DFT results

formula, symmetry, system, functional, result
LiCaAlN2, P21/c, -, r2SCAN, volume per atom 11.4 Å^3/atom
K2S2, "P-62m, hexagonal", -, r2SCAN+rVV10, bulk elastic modulus 22 GPa
B3SeS2, C2/m, -, HSE06, total magnetic moment per atom 0.00 Bohr magnetons per atom
Be3SeS2, "Pmc21, orthorhombic", -, HSE06, formation energy per atom -1.09 eV per atom
Ba4Pb2CuTi4TaNb2O22, P4/mmm, -, r2SCAN, volume per atom 14.1 Å^3/atom
TiWC2, "P63/mmc, hexagonal", (10-11)-oriented surface, r2SCAN, surface energy σ 3.18 J/m^2
AcO, "R-3m, rhombohedral", -, r2SCAN+rVV10, volume per atom 23.1 Å^3/atom
Ni4FeO5, "I4/m, tetragonal", -, r2SCAN+U, maximum magnetic moment on an individual atom 3.41 μB; magnetisation μ0M 0.00 T; energy advantage of parallel spin alignment over the best alternative arrangement -103.4 meV per magnetic atom